formula & system & method & remark & momentum-transfer cross section (at 100 eV) [Å²] & momentum-transfer cross section (at 300 eV) [Å²] & momentum-transfer cross section (at 1000 eV) [Å²] & momentum-transfer cross section (at 3000 eV) [Å²] \\
\hline
an isolated pair of neutral Be and La atoms & lowest electronic state found, classical scattering by the repulsive part of the potential, by centre-of-mass energy & scalar-relativistic PBE0 & not checked against measurements & 2.73 & 1.44 & 0.638 & 0.262 \\
tantalum–bismuth neutral-atom pair in isolation & lowest electronic state found, classical scattering, repulsive part of the potential, vs. center-of-mass energy & scalar-relativistic r2SCAN & not checked against measurements & 6.08 & 3.96 & 2.31 & 1.34 \\
arsenic–rhodium neutral-atom pair in isolation & lowest electronic state found, classical scattering, repulsive part of the potential, vs. center-of-mass energy & scalar-relativistic LDA & not checked against measurements & 4.31 & 2.83 & 1.54 & 0.822 \\
an isolated pair of neutral Be and As atoms & lowest electronic state found, classical scattering by the repulsive part of the potential, by centre-of-mass energy & scalar-relativistic LDA & not checked against measurements & 1.94 & 1.02 & 0.438 & 0.169 \\
manganese–rhodium neutral-atom pair in isolation & lowest electronic state found, classical scattering, repulsive part of the potential, vs. center-of-mass energy & scalar-relativistic PBE0 & not checked against measurements & 3.68 & 2.38 & 1.36 & 0.726 \\
vanadium–barium neutral-atom pair in isolation & lowest electronic state found, classical scattering, repulsive part of the potential, vs. center-of-mass energy & scalar-relativistic PBE0 & not checked against measurements & 4.59 & 2.84 & 1.48 & 0.774 \\
calcium–selenium neutral-atom pair in isolation & lowest electronic state found, classical scattering, repulsive part of the potential, vs. center-of-mass energy & scalar-relativistic PBE0 & not checked against measurements & 4.04 & 2.38 & 1.15 & 0.567 \\
scandium–nickel neutral-atom pair in isolation & lowest electronic state found, classical scattering, repulsive part of the potential, vs. center-of-mass energy & scalar-relativistic CCSD(T) & not checked against measurements & 2.99 & 1.84 & 1.00 & 0.508 \\
helium–copper neutral-atom pair in isolation & lowest electronic state found, classical scattering, repulsive part of the potential, vs. center-of-mass energy & scalar-relativistic ωB97M-V & not checked against measurements & 1.16 & 0.559 & 0.225 & 0.0811 \\
strontium–indium neutral-atom pair in isolation & lowest electronic state found, classical scattering, repulsive part of the potential, vs. center-of-mass energy & scalar-relativistic PBE0 & not checked against measurements & 5.27 & 3.23 & 1.81 & 0.952 \\
an isolated pair of neutral Br and Pb atoms & lowest electronic state found, classical scattering by the repulsive part of the potential, by centre-of-mass energy & scalar-relativistic MP2 & not checked against measurements & 5.37 & 3.43 & 1.96 & 1.07 \\
tellurium–lutetium neutral-atom pair in isolation & lowest electronic state found, classical scattering, repulsive part of the potential, vs. center-of-mass energy & scalar-relativistic r2SCAN & not checked against measurements & 5.67 & 3.61 & 2.05 & 1.15 \\
boron–aluminum neutral-atom pair in isolation & lowest electronic state found, classical scattering, repulsive part of the potential, vs. center-of-mass energy & scalar-relativistic Hartree-Fock & not checked against measurements & 1.72 & 0.815 & 0.320 & 0.105 \\
cadmium–tungsten neutral-atom pair in isolation & lowest electronic state found, classical scattering, repulsive part of the potential, vs. center-of-mass energy & scalar-relativistic ωB97M-V & not checked against measurements & 5.39 & 3.46 & 2.02 & 1.14 \\
indium–bismuth neutral-atom pair in isolation & lowest electronic state found, classical scattering, repulsive part of the potential, vs. center-of-mass energy & scalar-relativistic r2SCAN & not checked against measurements & 5.89 & 3.93 & 2.30 & 1.28 \\
bromine–osmium neutral-atom pair in isolation & lowest electronic state found, classical scattering, repulsive part of the potential, vs. center-of-mass energy & scalar-relativistic ωB97M-V & not checked against measurements & 4.86 & 3.18 & 1.80 & 0.998 \\